formula & case & method & Ge-Sn distance (bond to the leaving group) [Å] & magnitude of the imaginary frequency [cm-1] \\
\hline
the second transition state in the aqueous oxidation of the Ge-Sn bond of Ge(OH)3-SnH3 (a cluster model of GeSn) by peracetic acid & 3 further explicit waters, etchant at 1 mol/L, multistep oxidation; at this point: Sn-O forms, Ge-Sn breaks, O-O breaks and 2 H transfers & B3LYP-D4/C-PCM & 2.728 & 431 \\